{"formula": "WSi2", "sg": "I4/mmm", "case": "Na(W) defect", "xc": "RPBE on r²SCAN geometries", "remark": "not checked against measurements; may not be converged with the cell's size", "solution energy of Na relative to bulk Na and bulk W [eV]": 4.12}